Computed values

- Cr5F13 in C2/m: HSE06 net moment 0.00 μB per atom
- ThSr2Te4 in I-42d: r²SCAN+rVV10 net moment 0.00 μB per atom